Calculated properties

Calculations on Pd (Fm-3m) with PBE yield a Drude plasma energy (mean over directions) of 7.039 eV and a resistivity times mean free path, ρλ (mean over directions) of 4.342 10⁻¹⁶ Ω m². When Pd (Fm-3m) is measured, the plasma energy is 6.5 eV (crystalline, Drude fit).